[DFT (LDA)] SbVSe4, 2D sheet, uniaxial strain εyy = +0.8%, y in-plane and ⊥ shortest lattice vector: work function Φ = 5.34 eV
[DFT (LDA)] VSnSe4 (P2/m), +3.6% uniaxial strain along [001], other dimensions held: net magnetization = 0.08 Bohr magnetons per atom